{"compound": "monoclinic SnRbCsBrCl3I2", "space_group": "C2, No. 5", "method": "LAK", "remark": "doubtful: it includes the strain energy of another functional's geometry", "Cs2SnBrCl3I2–Rb2SnBrCl3I2 mixing energy (Fmm2 endmembers as reference) [meV per atom]": -1.493}